Computed values

Ru2CoNi2Al5 (space group P4/mmm)
functional: DFT (r2SCAN)
V/N: 12.3 A^3/atom